Simulation summary

Calculations on I/Cu(111) with 9.1 I atoms nm⁻² adsorbed on the originally clean surface (in-plane supercell area: 0.66 nm2) with r2SCAN+rVV10 (remark: a rebuilt layer, which a real surface needn't reach; from a provisional projection) yield a mean ICOHP of the intact back bonds to Cu before the modification (surface Cu bonded to 1 I of the added atoms) of -0.85 eV and a mean ICOHP of the intact back bonds to Cu after the modification (surface Cu bonded to 1 I of the added atoms) of -0.84 eV.